DFT results

Within PBEsol+D3, GaAu in Pnma is found to have a density of states within about 0.2 eV of the Fermi energy of 0.235 states/eV per atom.